Computed values

YSc2GaN4 (R-3m); TPSS; heat of formation -1.42 eV per atom
ordered Mg0.75Zn0.25Te (P-4m2, tetragonal); LDA; heat of formation -0.72 eV per atom
SrZrO3 (Cmcm); PBE; heat of formation -3.42 eV per atom [experiment: SrZrO3 (Pnma): formation enthalpy = -1767.3 kJ/mol (298 K)]
Pb2SnZr3O9 (P-3m1); MACE-MPA-0 (machine-learned potential); heat of formation -2.51 eV per atom
KBiSn2O6 (Fm-3m, cubic); MACE-MPA-0 (machine-learned potential); heat of formation -1.53 eV per atom
In2AlPSb2 (Cm, monoclinic); PBE; heat of formation -0.16 eV per atom
GeSiCSn (P3m1, trigonal); PET-OMAD-S (machine-learned potential); heat of formation 0.36 eV per atom
FeGe2Te2Se (P1, triclinic); PET-OMat-S (machine-learned potential) (remark: not the ground state); heat of formation 0.02 eV per atom
HfWN2 (P-6, hexagonal); PET-OMat-S (machine-learned potential); heat of formation -1.01 eV per atom
SrSn2O3 (P21/m, monoclinic); MS2 (remark: doubtful: it includes the strain energy of another functional's geometry); heat of formation -1.72 eV per atom
ordered Mg0.5Zn0.5O (P3m1, trigonal), P3m1 site ordering, fraction of unlike pairs = 33%; MACE-MPA-0 (machine-learned potential); heat of formation -2.16 eV per atom
TaTiSi2 (Pmc21, orthorhombic); r2SCAN (remark: doubtful: it includes the strain energy of another functional's geometry); heat of formation -0.64 eV per atom
ordered HfSe0.75S1.25 (Cm, monoclinic), Cm site ordering, fraction of unlike pairs = 50%; PBEsol+D3(BJ); heat of formation -1.56 eV per atom
Os3Ga (Fm-3m); LDA (remark: doubtful: it includes the strain energy of another functional's geometry); heat of formation 0.49 eV per atom
double perovskite NaLa2TaO6; PBEsol; heat of formation -3.17 eV per atom
Mo2RuCuAl8 (Pmm2, orthorhombic); PBEsol; heat of formation -0.11 eV per atom
Hg2CdSeTe2 (Imm2, orthorhombic); PET-OMat-S (machine-learned potential); heat of formation -0.28 eV per atom
YSc2InN4 (Cm); PBE (remark: doubtful: it includes the strain energy of another functional's geometry); heat of formation -1.26 eV per atom
YAlO3 (R-3c); PBEsol; heat of formation -3.41 eV per atom [experiment: YAlO3 (perovskite, Pnma): formation enthalpy = -1813.4 kJ/mol (298 K)]
Li2ZrMoO6 (R3, rhombohedral); PBEsol; heat of formation -2.51 eV per atom
InNaO (P4/mmm, tetragonal); MACE-MPA-0 (machine-learned potential); heat of formation -1.05 eV per atom
PtFe2 (P-3m1, trigonal); PBEsol; heat of formation 0.01 eV per atom
HoCo2BSi (Cmcm, orthorhombic); PBE; heat of formation -0.59 eV per atom
Cd3B2Si3C2 (P-6m2, hexagonal); PET-OMAD-S (machine-learned potential); heat of formation 0.73 eV per atom